First-principles data

The reaction [C4H9S]* + RuCpEt(CO)2 → [C4H9S]Ru(C5H5)Et(CO)* + CO (RuCpEt(CO)2 = dicarbonyl(cyclopentadienyl)(ethyl)ruthenium) at a full inhibitor layer of butanethiol (bound by BuSH → C4H9S* + ½ H2; 5.6 per nm²), less one molecule per cell, on bare TiN(100) (1.78 nm² cell) was studied in rev-vdW-DF2//r2SCAN+rVV10 (remark: not checked against measurements; a higher saddle may lie on the way; from a constrained structure, not a true saddle; its electronic state is in doubt; the reference layer relaxed to a lower form), where its activation energy from the adsorbed state equals 3.51 eV.